Simulation summary

| formula | case | method | remark | areal density of contacts between oxygen in the film and aluminum in the electrode [per nm²] | shortest O(film)–Al(electrode) distance [Å] | average O(film)–Al(electrode) bond length [Å] | areal density of contacts between titanium in the film and aluminum in the electrode [per nm²] | shortest Ti(film)–Al(electrode) distance [Å] | average Ti(film)–Al(electrode) bond length [Å] |
|---|---|---|---|---|---|---|---|---|---|
| a shorted capacitor of tetragonal (P4mm) BaTiO3 (001) between Al(001) electrodes | 16 cation planes thick, ending in TiO2 below and BaO above, fcc Al strained to fit the film, started as one domain, polarized away from the top interface, at the interface that the polarization points toward | r2SCAN+rVV10 | not checked against measurements; an electrode reconstructed | 12.7 | 1.89 | 1.89 | 25.4 | 2.83 | 2.84 |